DFT results

surface reaction cyclo[CH(CH3)CH2CH2CH2CH2](ads) → cyclo[C(CH3)CH2CH2CH2CH2](ads) + H(ads) on Ir(100)
functional: rev-vdW-DF2
remark: this method missed its lab check
activation barrier from the adsorbed reactant: 0.59 eV
energy of the transition state relative to the gas-phase reactant: -0.24 eV

*MoF5 → *MoF4 + *F on Mo(110) predosed with aluminum to 14.3 atoms nm⁻², 1.12 nm² cell
functional: optB88-vdW//rev-vdW-DF2
remark: the same calculation in rev-vdW-DF2 missed its lab check on clean surfaces' barriers; an adsorbed state may be short-lived; it may split as it lands
activation barrier from the adsorbed reactant: 0.03 eV

reaction Me-amd* → CH3NC(CH3)NCH2* + H* on Ru(10-15) precovered with 17.7 Si per nm², 1.35 nm² cell, Me-amd: N,N'-dimethylacetamidinate
functional: RPBE//rev-vdW-DF2
remark: the surface itself rearranges; the layer rearranges into a lower form than its reference; the layer is metastable; a lower path, on which other bonds change too, may exist
activation barrier from the adsorbed reactant: 1.78 eV

the reaction BHOC(CF3)(CHC(CF3)(O))* → BOC(CF3)(CHC(CF3)(O))* + H* on Rh(100)
functional: RPBE//rev-vdW-DF2
activation barrier from the adsorbed reactant: 0.30 eV

reaction Al(N(CH3)2)(Me-amd)* → Al(N(CH3)2)* + Me-amd* on Al/Cu-terminated θ-CuAl2(101), Me-amd: N,N'-dimethylacetamidinate
functional: RPBE//rev-vdW-DF2
remark: the saddle has no imaginary mode on a rigid slab
activation barrier from the adsorbed reactant: 1.36 eV

reaction Ni(EtCp)* → Ni* + (EtCp)* on Ni/Si-terminated NiSi(010) (axes b < a < c)
functional: optB88-vdW//rev-vdW-DF2
remark: the same calculation in rev-vdW-DF2 missed its lab check
activation barrier from the adsorbed reactant: 0.72 eV

the reaction Al(CH3)3* → Al(CH3)2* + CH3* on Al/Ni-terminated NiAl(110) precovered with 3.0 (EtCp) per nm², 1.64 nm² cell
functional: optB88-vdW//rev-vdW-DF2
remark: the same calculation in rev-vdW-DF2 missed its lab check on clean surfaces' barriers; it may split as it lands; the saddle has no imaginary mode on a rigid slab; the layer rearranges into a higher form than its reference, and a lower one may exist; the top lies below the separated reactants or products
activation barrier from the adsorbed reactant: 0.70 eV

Co(CO)3(NO)(ads) → Co(CO)3(ads) + NO(ads) on CoSi2(111) (Si termination, Cl precoverage 8.1 nm⁻²), 1.12 nm² cell
functional: RPBE//rev-vdW-DF2
remark: the surface itself rearranges; only an estimate, as no saddle converged; the reactant is unbound in this method, so this means little
activation barrier from the adsorbed reactant: 2.85 eV